With r2SCAN+rVV10, we obtain for a single Cu adatom on Cu(111) with 25% of the surface-layer atoms replaced by Mo (remark: not checked against measurements; the added element's arrangement is assumed) a lowest-barrier direction's hop activation energy of 0.345 eV and an exchange diffusion barrier with a surface atom of 0.558 eV.